crystal	system	method	remark	relative energy (bulk R-3c corundum plus free H₂O at 0 K taken as zero) [meV per cation]	ΔE_bulk of the parent phase relative to α (corundum, R-3c) [meV per cation]
freestanding Al₂O₃ thin film with (-201) surfaces and 6 cation layers derived from the bulk θ structure (C2/m)	indexed on a 11.8 × 2.9 × 5.6 Å cell, 2×1 cell, with 2 H2O taken up on each face per 41 Å² cell	r²SCAN+rVV10	not checked against measurements	83.8	76.9